Calculated properties

Calculations on Ga8PAs7 in R3m (on the lattice of In8PAs7) with r2SCAN yield a mean distance to the nearest neighbour of 2.621 Å and a mean distance from the Ga site to its 4 nearest neighbours of 2.634 Å.

Calculations on WSe2 in R3m, #160 (lattice parameters set to WS2 values) with r2SCAN+rVV10 yield a mean distance to the nearest neighbour of 2.496 Å and a mean distance from the Se site to its 3 nearest neighbours of 2.496 Å.

Calculations on CsCdTlCl6 in P312, #149 ((0001)-plane biaxial strain: +1.5%, cell clamped out of plane) with r2SCAN yield a mean distance to the nearest neighbour of 2.730 Å, a shortest distance from Cs to its first shell of neighbours of 3.546 Å and a longest distance from Cs to its first shell of neighbours of 3.546 Å.

Calculations on Li5VO5 in C2/m (on the lattice of Li5NbO5) with HSE06 yield a mean distance to the nearest neighbour of 1.933 Å and a mean distance from the V site to its 6 nearest neighbours of 1.907 Å.

Calculations on GaSeCl in P2_1/m, #11 (lattice parameters set to GaSCl values) with r2SCAN+D3(BJ) yield a mean distance to the nearest neighbour of 2.222 Å and a mean distance from the Se site to its 3 nearest neighbours of 2.434 Å.

Calculations on TiPtS2Se2 in C2/m, #12 (lattice parameters set to SnPtS2Se2 values) with r2SCAN+rVV10 yield a mean distance to the nearest neighbour of 2.482 Å and a mean distance from the Ti site to its 6 nearest neighbours of 2.556 Å.

With HSE06, we obtain for YNaSSe in Cmm2 (on the lattice of YAgSSe) a mean distance to the nearest neighbour of 2.658 Å and a mean distance from the Na site to its 4 nearest neighbours of 2.702 Å.

Calculations on ZnSiPSb in I2_12_12_1, #24 (lattice parameters set to ZnSiPAs values) with HSE06 yield a mean distance to the nearest neighbour of 2.301 Å and a mean distance from the Sb site to its 4 nearest neighbours of 2.474 Å.

With r2SCAN, we obtain for Zn2VN3 in Cmc2_1, #36 (lattice parameters set to Zn2TaN3 values) a mean distance to the nearest neighbour of 1.908 Å and a mean distance from the V site to its 4 nearest neighbours of 1.849 Å.

Calculations on AlIn6GaN8 in P3m1, #156 (lattice parameters set to ScIn6GaN8 values) with r2SCAN yield a mean distance to the nearest neighbour of 2.085 Å and a mean distance from the Al site to its 4 nearest neighbours of 2.032 Å.

Calculations on Pb3SiGe4 in R3m, #160 (lattice parameters set to Sn3SiGe4 values) with r2SCAN yield a mean distance to the nearest neighbour of 2.534 Å and a mean distance from the Pb site to its 4 nearest neighbours of 2.747 Å.

With r2SCAN+D3(BJ), we obtain for CdI2-type TiTe2 ([1-100]–[0001] shear strain: +3%) a mean distance to the nearest neighbour of 2.757 Å, a shortest distance from Ti to its first shell of neighbours of 2.757 Å and a longest distance from Ti to its first shell of neighbours of 2.765 Å.